Calculated properties

- tetragonal Pt9ZrSb2 [No. 123]: r2SCAN unscreened Drude ħω_p 2.94 eV, minimum unscreened ħω_p over polarizations 2.33 eV, lowest volume plasmon energy Ep 13.23 eV, absorptance averaged over the solar spectrum in the opaque limit 42 %, luminous transmittance of a 10 nm thick film 12 %, spectral width of the hyperbolic regime 0.00 eV